When a pair made of a substitutional barium impurity at the hafnium site and a substitutional titanium impurity at the hafnium site (Ba_Hf–Ti_Hf) in monoclinic hafnium(IV) oxide (charge -3, spin 1/2, about C1 symmetry, nucleus: Ba with 8 O at 2.39 to 3.37 Å, part of the defect, 3.64 Å from the atom with the most spin) is calculated with HSE06 hybrid DFT (remark: the isotropic part lacks core polarization), the principal ¹³⁷Ba hyperfine value (smallest in size) is -1.27 MHz, the principal ¹³⁷Ba hyperfine value (middle in size) is -1.70 MHz and the principal ¹³⁷Ba hyperfine value (largest in size) is -2.64 MHz.
When an O atom (bonded to 3 Ga; 3.66 Å from the defect) at interstitial H (charge -1; as a hydroxyl; nearest metals Ga at 2.6 Å, Ga at 2.6 Å, Ga at 2.7 Å, Ga at 2.8 Å and Ga at 3.0 Å) in amorphous InGaO_x (In/Ga = 1/5) is calculated with HSE06 on r2SCAN geometries (remark: such values missed their lab check; a learned potential made the glass; metals trap two of the electrons, and in HSE06 such forms are almost never as stable as charge +1; includes a lasting rearrangement of the glass), the ¹⁷O quadrupolar coupling constant C_Q is 6.18 MHz.